At the HSE06 level, L12 TiIr3 (Pm-3m) shows an average DOS within approximately ±0.2 eV of the Fermi level of 0.477 states/eV per atom and an average Fermi velocity of 5.779 10⁵ m/s. According to HISS, the (010) facet of orthorhombic CoPS (Pmn2_1) (d_slab = 4.4 Å) has a calculated minimum direct band gap of 1.610 eV.